First-principles data

Formula & Space group & Method & Barrier to sliding [meV/Å²] & Barrier to sliding, at the harder gap if there are two [meV/Å²] \\
\hline
orthorhombic SiSe & Cmc2₁ & r2SCAN+rVV10 & 5.16 & 5.16 \\